Calculated properties

Within r2SCAN+U, CuMn(CO3)2 (P21/c, #14) is found to have an atomic volume of 9.9 Å^3/atom.
Ta5Ge (P21, #4) was studied in r2SCAN, where its atomic volume equals 17.6 Å^3/atom.
Ca2Ga(CN2)2N (Cmc21) was studied in r2SCAN, where its magnetization M equals 0.00 μ_B/atom.
Within r2SCAN+rVV10, BeSi2Sb2 (C2) is found to have an enthalpy of formation of 0.04 eV atom⁻¹.
Within r2SCAN, a (20-1)-oriented V4Rh surface (C2/m, #12) is found to have a work function φ of 3.93 eV.
Within r2SCAN, AcCoNi4 (Cmmm, #65) is found to have an atomic volume of 14.9 Å^3/atom.
Within r2SCAN+rVV10, MnFeTe2 (Pmma, #51) is found to have an atomic volume of 22.8 Å^3/atom.
Within r2SCAN+rVV10, TlBaF5 (C2/c, #15) is found to have a theoretical density of 7.12 g cm⁻³, a decomposition energy (negative if stable) of -3 meV/atom and a cohesive energy per atom of 4.34 eV atom⁻¹.
NaMgAlIrO6 (C2, #5) was studied in HSE06, where its bulk modulus calculated with the HSE06 hybrid functional equals 64 GPa, its HSE06 shear modulus G equals 35 GPa and its HSE06 Young's modulus equals 89 GPa.
Within r2SCAN+U+rVV10, CrSnF7 (P21, #4) (remark: the magnetic order is undecided) is found to have a magnetization M of 0.33 μ_B/atom.
Ta5N3 (Cmc21, #36) was studied in r2SCAN, where its enthalpy of formation equals -1.08 eV atom⁻¹.
YTh4CdAs4 (I4/m, #87) was studied in r2SCAN, where its theoretical density equals 8.63 g cm⁻³, its decomposition energy (negative if stable) equals 101 meV/atom, its cohesive energy per atom equals 5.31 eV atom⁻¹ and its DOS(EF) equals 0.48 per eV per atom.
Sr3Ti2TcO9 (C2/c, #15) was studied in r2SCAN+U, where its atomic volume equals 12.1 Å^3/atom.
a (112)-oriented V3O4 surface (I4/mmm, #139) was studied in r2SCAN, where its surface formation energy equals 1.17 J m⁻².
Within r2SCAN+rVV10, a (100)-oriented Bi2Se2S surface (Pnma, #62) is found to have a surface formation energy of 0.25 J m⁻².
Sr2RuO5 (P212121, #19) was studied in r2SCAN, where its theoretical density equals 5.42 g cm⁻³, its decomposition energy (negative if stable) equals 18 meV/atom and its cohesive energy per atom equals 5.17 eV atom⁻¹.